Calculations on a neutral O interstitial in rock-salt TaC [Fm-3m] (32-atom cell) with GGA-PBEsol yield a density of states within about 0.4 eV of the Fermi level of 0.295 states/eV per atom.

Calculations on Ce2Pd4PtGa3 [P-4m2] with MS0 (remark: doubtful: the cells may be in different spin or electronic states, so their differences needn't come from the stated change) yield a density of states within about 0.4 eV of the Fermi level of 0.940 states/eV per atom, a spin polarisation near the Fermi level of 51.56 % and a largest spin moment on one atom of 0.756 μB.

With r2SCAN+SOC, we obtain for a neutral Ba vacancy in Ba2Au2SnAs [P-6m2] (24-atom cell) a density of states within about 0.4 eV of the Fermi level of 0.491 states/eV per atom.

Calculations on Cd_Al in AlNi2Nb [P6_3/mmc] (1/8 substitution) with OFR2 (remark: doubtful: the average over energy may be far from the value at the Fermi level itself, and can even change the other way) yield a density of states within about 0.4 eV of the Fermi level of 0.585 states/eV per atom.

With LDA, we obtain for Ga_Mo in Mo2WTaSe8 [Imm2] (1/4 substitution) (remark: doubtful: the cells may differ in a second way, such as a distortion that only some of them made, so their differences needn't come from the stated change) a density of states within about 0.4 eV of the Fermi level of 0.490 states/eV per atom.

Calculations on Cu_Zn in Zn2NiIr2FeTa2 [P-4m2] (1/8 substitution) with r²SCAN yield a density of states within about 0.4 eV of the Fermi level of 0.445 states/eV per atom.

With r2SCAN+rVV10, we obtain for CoInSb [F-43m] a density of states within about 0.4 eV of the Fermi level of 0.653 states/eV per atom.

With HSE12, we obtain for Ag_Fe in L12 GaFe3 (1/24 substitution) (remark: doubtful: the cells may differ in a second way, such as a distortion that only some of them made, so their differences needn't come from the stated change) a density of states within about 0.4 eV of the Fermi level of 0.302 states/eV per atom, a spin polarisation near the Fermi level of -19.68 %, a net spin moment of the cell of 67.91 μB and a largest spin moment on one atom of 3.269 μB.